Sc2Fe3Si (space group P63/mmc), (0001) surface
functional: r²SCAN
surface energy: 2.17 J/m2

orthorhombic TiMo (021) (space group #65)
functional: r²SCAN
surface energy: 2.48 J/m2

tetragonal LiNi<sub>4</sub>Cd<sub>8</sub> (112) (space group #139), spin-restricted
functional: r²SCAN
surface energy: 1.04 J/m2

cubic VFeSb (100) (space group #216)
functional: r²SCAN
surface energy: 1.53 J/m2

tetragonal Cd<sub>2</sub>GeSiAs<sub>4</sub> (110) (space group #82)
functional: r2SCAN+rVV10
surface energy: 0.74 J/m2

tetragonal ZrCuGeSi (102) (space group #129)
functional: r²SCAN
surface energy: 1.62 J/m2

cubic Fe<sub>13</sub>Ge<sub>3</sub> (100) (space group #221)
functional: r²SCAN
surface energy: 1.86 J/m2

tetragonal CuGeAs<sub>2</sub> (110) (space group #122)
functional: r²SCAN
surface energy: 0.71 J/m2

CuBe2GaS4 (space group I-4), (102) surface
functional: r²SCAN
surface energy: 0.63 J/m2

tetragonal SrCu<sub>2</sub>S<sub>2</sub> (110) (space group #141)
functional: r²SCAN
surface energy: 0.47 J/m2

tetragonal Ti<sub>8</sub>W<sub>7</sub> (310) (space group #136)
functional: r²SCAN
surface energy: 2.65 J/m2

monoclinic Zn<sub>2</sub>Sn<sub>2</sub>As<sub>3</sub>N (100) (space group #5)
functional: r²SCAN
surface energy: 0.69 J/m2

tetragonal LiCu<sub>4</sub> (310) (space group #87)
functional: r²SCAN
surface energy: 1.37 J/m2

orthorhombic Ba<sub>2</sub>CuO<sub>3</sub> (110) (space group #71)
functional: r²SCAN
surface energy: 0.56 J/m2

tetragonal GdCuAs<sub>2</sub> (103) (space group #129)
functional: r²SCAN
surface energy: 1.00 J/m2

rhombohedral LiSr<sub>2</sub>Ni<sub>16</sub> (11-20) (space group #160)
functional: r²SCAN
surface energy: 1.73 J/m2

tetragonal Ca<sub>5</sub>Hg<sub>3</sub> (112) (space group #140)
functional: r²SCAN
surface energy: 0.60 J/m2

orthorhombic YTaN<sub>2</sub> (111) (space group #62)
functional: r²SCAN
surface energy: 1.77 J/m2

SrZnO2 (space group Pnma), (012) surface
functional: r²SCAN
surface energy: 1.10 J/m2

TiMo3 (space group Immm), (103) surface
functional: r²SCAN
surface energy: 3.06 J/m2

monoclinic Y<sub>2</sub>Mo<sub>3</sub>Si<sub>4</sub> (30-2) (space group #14)
functional: r²SCAN
surface energy: 1.96 J/m2

monoclinic AgCdAlTe<sub>3</sub> (112) (space group #8)
functional: r²SCAN
surface energy: 0.30 J/m2

monoclinic Mg<sub>2</sub>Sn<sub>2</sub>Sb<sub>3</sub>N (100) (space group #5)
functional: r²SCAN
surface energy: 0.49 J/m2

L21 Cu<sub>2</sub>TiAl (100)
functional: r²SCAN
surface energy: 2.14 J/m2

YNi4Si (space group Cmmm), (201) surface, no spin
functional: r²SCAN
surface energy: 2.05 J/m2

hexagonal ZrNiGa (20-21) (space group #189), spin-restricted
functional: r²SCAN
surface energy: 2.03 J/m2

monoclinic TiW<sub>4</sub> (010) (space group #12)
functional: r²SCAN
surface energy: 3.18 J/m2

tetragonal YFe<sub>2</sub>Si<sub>2</sub> (001) (space group #139)
functional: r²SCAN
surface energy: 1.99 J/m2

Lu5Ge3 (space group P63/mcm), (0001) surface
functional: r²SCAN
surface energy: 1.33 J/m2

tetragonal HfCuGe<sub>2</sub> (110) (space group #129)
functional: r²SCAN
surface energy: 1.65 J/m2

cubic Zn<sub>3</sub>BeSe<sub>4</sub> (110) (space group #215)
functional: r²SCAN
surface energy: 0.44 J/m2

orthorhombic La<sub>3</sub>GaO<sub>6</sub> (131) (space group #36)
functional: r²SCAN
surface energy: 1.09 J/m2